DFT results

| Compound | Case | Method | Remark | Result |
|---|---|---|---|---|
| Hacac adsorbed on Al-terminated Ni2Al3(10-11) | Hacac: acetylacetone (enol) | r2SCAN+rVV10//rev-vdW-DF2 | the same calculation in rev-vdW-DF2 missed its lab check | adsorption energy (negative if bound) -3.08 eV; formation energy (against CH4(g), H2O(g) and H2(g)) 2.94 eV |
| Hf(NMe2)4 adsorbed on hydroxylated tetragonal SrTiO3(001), SrO-ended, with 3.3 OH that bridge two Sr and 3.3 lattice OH per nm² | non-dissociative adsorption, θ = 0.83 nm⁻² | r2SCAN+rVV10 | not checked against measurements; the real surface's reconstruction is left out; the surface is metastable, as it has a lower form; a bond of the surface opens | adsorption energy (negative if bound) -2.10 eV |
| NO adsorbed on the Ir(111) surface precovered with 2.9 × 10^14 CH2CHCH2/cm² | lateral cell area: 1.03 nm² | RPBE//rev-vdW-DF2 | the same calculation in rev-vdW-DF2 missed its lab check on clean surfaces | adsorption energy (negative if bound) -1.42 eV; change in adsorption energy from the clean surface (positive if weaker) 0.12 eV |
| CH4 adsorbed on Al-terminated γ-TiAl(110) precovered with 4.4 Al(CH3) per nm² | lateral cell area: 1.37 nm² | optB88-vdW//rev-vdW-DF2 | the same calculation in rev-vdW-DF2 missed its lab check on clean surfaces | adsorption energy (negative if bound) -0.21 eV; change in adsorption energy from the clean surface (positive if weaker) -0.07 eV |
| NiCp2 adsorbed on Ni/Si-terminated NiSi(111) precovered with 3.9 I per nm² | lateral cell area: 1.54 nm² | RPBE//rev-vdW-DF2 | the same calculation in rev-vdW-DF2 missed its lab check on clean surfaces | adsorption energy (negative if bound) 0.32 eV; change in adsorption energy from the clean surface (positive if weaker) 0.99 eV |
| WOF adsorbed on the F-precovered (9.6 nm⁻²), Si-terminated (112) surface of tetragonal WSi2 | lateral cell area: 1.24 nm² | RPBE//rev-vdW-DF2 | the same calculation in rev-vdW-DF2 missed its lab check on clean surfaces; the surface itself rearranges; the layer rearranges into a higher form than its reference, and a lower one may exist; may include a further rebuilding of the surface | adsorption energy (negative if bound) -4.04 eV; change in adsorption energy from the clean surface (positive if weaker) 0.89 eV |
| H2O2 adsorbed on amorphous HfO2 with 6.7 F per nm² | coverage 0.84 per nm², intact | RPBE-D3//r2SCAN+rVV10 | not checked against measurements; one small patch, and a learned potential made the glass; the surface is metastable, as it has a lower form; a bond of the surface opens | adsorption energy (negative if bound) -0.87 eV |
| AlH2(N(CH3)2) adsorbed on Al-terminated D023-ZrAl3(110) | - | r2SCAN+rVV10//rev-vdW-DF2 | the same calculation in rev-vdW-DF2 missed its lab check | adsorption energy (negative if bound) -2.76 eV; formation energy (against Al(s), CH4(g), NH3(g) and H2(g)) -0.02 eV |
| AlH3(N(CH3)3) adsorbed on Al/Rh-terminated RhAl(110) precovered with 3.0 CH2CHCH2 per nm² | 1.01 nm² cell | RPBE//rev-vdW-DF2 | the same calculation in rev-vdW-DF2 missed its lab check on clean surfaces | adsorption energy (negative if bound) -1.01 eV |
| Ta(NMe2)5 adsorbed on hydroxylated β-Ga2O3(010), with 5.8 terminal OH and 5.8 bridging OH per nm² | non-dissociative adsorption, θ = 0.73 nm⁻² | ωB97M-V//r2SCAN+rVV10 | not checked against measurements | adsorption energy (negative if bound) -1.19 eV |
| AlMe2(OiPr) adsorbed on bare GaN(10-10) | coverage 1.01 per nm², intact | rev-vdW-DF2//r2SCAN+rVV10 | not checked against measurements; counts from the monomer, though the vapour can be largely dimers; at best metastable, as a reacted form is lower in r2SCAN+rVV10 | adsorption energy (negative if bound) -3.10 eV |
| SiH2(NHtBu)2 adsorbed on hydroxylated rutile SnO2(110), with 4.7 terminal OH and 4.7 bridging OH per nm² | non-dissociative adsorption, θ = 0.58 nm⁻² | ωB97M-V//r2SCAN+rVV10 | not checked against measurements; depends on the slab's thickness; at best metastable, as a reacted form is lower in r2SCAN+rVV10 | adsorption energy (negative if bound) -0.93 eV |
| C2H2 adsorbed on Si/Ti-terminated C54-TiSi2(131) (axes a < b < c) | - | r2SCAN+rVV10//rev-vdW-DF2 | the same calculation in rev-vdW-DF2 missed its lab check | adsorption energy (negative if bound) -3.11 eV; formation energy (against CH4(g) and H2(g)) 1.80 eV |
| Al(CH3CH(CH2)CH3)I2 adsorbed on Al/Cu-terminated η2-CuAl(001) (axes b < c < a) | - | optB88-vdW//rev-vdW-DF2 | the same calculation in rev-vdW-DF2 missed its lab check | adsorption energy (negative if bound) -2.60 eV; formation energy (against Al(s), CH4(g), HI(g) and H2(g)) -2.22 eV |
| Al(acac)(CH3)2 adsorbed on Al/Cu-terminated θ-CuAl2(101) | acac: acetylacetonate | r2SCAN+rVV10//rev-vdW-DF2 | the same calculation in rev-vdW-DF2 missed its lab check | adsorption energy (negative if bound) -1.32 eV; formation energy (against Al(s), CH4(g), H2O(g) and H2(g)) 4.05 eV |
| Ti(NMe2)4 adsorbed on bare hexagonal La2O3(0001) | non-dissociative adsorption, θ = 0.83 nm⁻² | ωB97M-V//r2SCAN+rVV10 | not checked against measurements | adsorption energy (negative if bound) -2.08 eV |